Computed values

| Formula | Space group | Theory | Result |
|---|---|---|---|
| YU3P4 | Cmmm, No. 65 | r²SCAN | Y 4d PDOS at EF (states/eV/Y atom) 0.41; U 6d PDOS at EF (states/eV/U atom) 0.29; U 5f PDOS at EF (states/eV/U atom) 1.25; P 3p PDOS at EF (states/eV/P atom) 0.061 |
| Y6Al2SiS14 | P3 | r²SCAN | bulk elastic modulus 67 GPa |
| Ca6FeN5 | P63/mcm | r²SCAN | separation of the two highest valence bands in the VBM spin channel 0.04 eV |
| ordered Cs0.5K1.5ZnSn | Pm, No. 6 | r²SCAN | mean Bader basin volume V_Bader of Cs 42.6 Å³; mean Bader basin volume V_Bader of K 26.5 Å³; mean Bader basin volume V_Bader of Zn 32.2 Å³; mean Bader basin volume V_Bader of Sn 57.6 Å³ |
| Zr5Ge3 | P63/mcm | r²SCAN | single-crystal elastic constant C11 251 GPa; single-crystal elastic constant C12 95.8 GPa; single-crystal elastic constant C13 55.9 GPa; single-crystal elastic constant C33 243 GPa; single-crystal elastic constant C44 72.2 GPa |
| TlFeF3 | Cmmm, No. 65 | r²SCAN+U | electron effective mass along [100] 0.40 mₑ; electron mass parallel to the b-axis 0.42 mₑ; electron effective mass along c 0.73 mₑ |
| Bi4(P2Se6)3 | P-1, No. 2 | r²SCAN+rVV10 | rigidity modulus 14.7 GPa; modulus of elasticity in tension 36.6 GPa; Poisson ratio 0.25; mass density 5.45 g/cm³; bulk modulus 24.3 GPa; AU 0.27 |
| C5H13ClN2O2S | P21/m, No. 11 | r²SCAN+rVV10 | mean Bader basin volume V_Bader of C 8.3 Å³; mean Bader basin volume V_Bader of H 5.3 Å³; mean Bader basin volume V_Bader of O 18.3 Å³; mean Bader basin volume V_Bader of N 11.0 Å³; mean Bader basin volume V_Bader of S 5.6 Å³; mean Bader basin volume V_Bader of Cl 33.9 Å³ |
| C14H34B18CoOS4 | P1 | r²SCAN+rVV10 | NN Co–C separation 2.02 angstrom |
| Sc3Mg3IrGe2 | P-62m, No. 189 | r²SCAN | avg. Bader charge (Sc) 1.53 e; avg. Bader charge (Mg) 1.51 e; avg. Bader charge (Ir) -4.08 e; avg. Bader charge (Ge) -2.52 e |
| RbLiTeI6 | P312, No. 149 | r²SCAN | r2SCAN-calculated gap in the absence of spin-orbit effects 2.13 eV |
| C13H14Cl2N4OZn | P2/c, No. 13 | r²SCAN+rVV10 | NN N–H separation 1.02 angstrom; NN C–H separation 1.08 angstrom; NN C–O separation 1.25 angstrom; NN C–N separation 1.34 angstrom; closest C–C contact distance 1.38 angstrom; NN Zn–N separation 2.04 angstrom |